Computed values

## self-diffusion in bulk Mo
r2SCAN+rVV10 results
remark: the same calculation in r2SCAN missed its lab check
migration barrier of the Mo self-interstitial: 0.07 eV